Simulation summary

formula, system, theory, remark, result
clean Ru(0001), "reaction Ru(cymene)(chd) → C16H21Ru* + H* (by C-H scission; Ru(cymene)(chd) = (1,3-cyclohexadiene)(p-cymene)ruthenium) at a full inhibitor layer of (dimethylamino)trimethylsilane (bound by SiMe3(NMe2) → SiC5H14N* + ½ H2; 1.9 per nm²), A = 1.57 nm² per cell", r²SCAN+rVV10, "the inhibitors move aside, over an unknown barrier", interatomic distance between the reacting carbon and hydrogen atoms at the transition state 1.64 angstrom; interatomic distance between the reacting hydrogen and ruthenium atoms at the transition state 1.70 angstrom; interatomic distance between the reacting carbon and ruthenium atoms at the transition state 2.20 angstrom
clean W(110), "reaction Hf(OiPr)4 → C12H27HfO4* + H* (by C-H scission; Hf(OiPr)4 = tetraisopropoxohafnium) at a full inhibitor layer of (dimethylamino)trimethylsilane (bound by SiMe3(NMe2) → SiC5H14N* + ½ H2; 2.0 per nm²), A = 1.48 nm² per cell", r²SCAN+rVV10, "an unconfirmed saddle; the inhibitors move aside, over an unknown barrier", interatomic distance between the reacting carbon and hydrogen atoms at the transition state 1.47 angstrom; interatomic distance between the reacting hydrogen and tungsten atoms at the transition state 1.83 angstrom; interatomic distance between the reacting carbon and tungsten atoms at the transition state 2.43 angstrom